Computed values

formula & space group & case & functional & remark & result \\
\hline
Ba5 Bi2 O2 (010) surface & No. 12 & thickness t = 11.1 Å & PBEsol+D3 & - & EA 1.09 eV \\
Ga1 La1 Pt2 (11-20) surface & No. 194 & thickness t = 10.9 Å & r2SCAN & - & surface formation energy 1.21 J m⁻² \\
Ga1 Ni7 P2 & No. 139 & neutral vacant nickel site (12-fold site), 50-atom simulation cell & r2SCAN & - & density of electronic states g(E) within roughly 0.4 eV on either side of the Fermi level 0.506 states/eV per atom \\
Cu1 Ge2 Pd1 Sr1 (100) surface & No. 119 & thickness t = 6.5 Å & HSE06 & - & calculated band gap 0.00 eV \\
Fr1 Sn1 Te3 & No. 2 & - & r2SCAN & - & lattice parameter a 7.845 Å; lattice parameter b 8.321 Å; c-axis length 8.518 Å \\
MoCoSi & F-43m & (110) surface, 7.8 Å film & PBEsol & - & surface formation energy 2.11 J m⁻² \\
TiPt2 & Immm & (010) surface, 11.3 Å film & r2SCAN+SOC & - & electron work function 4.55 eV \\
Cu1 Mo1 Pt2 & No. 123 & - & r2SCAN & - & density of electronic states g(E) within roughly 0.4 eV on either side of the Fermi level 0.577 states/eV per atom \\
VCrMnSi & F-43m & (110) surface, 8.0 Å film & LDA & doubtful: it includes the strain energy of another functional's geometry & surface formation energy 3.21 J m⁻² \\
Al1 Nb2 Ru3 & No. 123 & neutral vacant ruthenium site (8-fold site), 24-atom supercell, referenced to the pure elements & HSE06 & doubtful: it includes the strain energy of another functional's geometry & E_f 1.50 eV \\
Ta2WB2 & P4/mbm & - & AM05 & doubtful: it includes the strain energy of another functional's geometry & enthalpy of formation -0.77 eV per atom \\
Co3 Ni1 Rh2 (11-20) surface & No. 156 & thickness t = 3.9 Å & HSE06 & - & calculated band gap 0.00 eV \\
Co1 In1 Ni1 Sb1 & No. 4 & - & HSE06 & - & calculated band gap 0.00 eV \\
B6 Nb1 Sc2 & No. 191 & - & PBEsol & - & bulk modulus B 238 GPa \\
Cd2 Rb2 S1 Se2 & No. 12 & neutral vacant cadmium site, 28-atom simulation cell & r2SCAN & doubtful & net μ_spin per cell 1.996 μB \\
MgHg2MnTe4 & P-4m2 & - & HSE06 & - & lattice parameter a 4.611 Å; c-axis length 12.88 Å; volumetric mass density 6.006 g/cm3; ⟨dNN⟩ 2.797 Å; average distance d_avg from Mn to the 4 nearest atoms 2.769 Å \\